Simulation summary

Crystal; Theory; Remark; 0 K thermochemical threshold energy [eV]
gas-phase ion-pair formation e⁻ + IrCp(CO)(PH3) → IrCp(CO)⁻ + PH3⁺ + e⁻; B2GP-PLYP-D3(BJ)//ωB97X-D3(BJ); not checked against measurements; 10.70
the gas-phase dissociative ionization e⁻ + GaCl2 → GaCl + Cl⁺ + 2 e⁻; B2GP-PLYP-D3(BJ)//ωB97X-D3(BJ); not checked against measurements; 14.89